First-principles data

[r²SCAN+rVV10] B-substituted rutile TiO2 with interstitial hydrogen (16-f.u. supercell, 1 B_Ti, 1 H_i), lowest arrangement found, stress-free, space group P1 (remark: not checked against measurements; the rutile cell can't hold a distortion that may lower it): effective coordination number of B = 3, largest displacement of B from its ideal site = 1.17 Å, largest displacement of O from its ideal site = 0.31 Å, mean bond length of H = 0.981 Å, shortest bond of H = 0.981 Å, effective coordination number of H = 1